GGA-PBEsol run on InGaNAs (space group P3m1, no. 156), (11-20) facet, 7.5 Å thick film finished: theoretical E_gap = 0.57 eV
DFT-LDA run on ordered Al0.5In0.5Se (space group P1, no. 1) finished: theoretical E_gap = 1.41 eV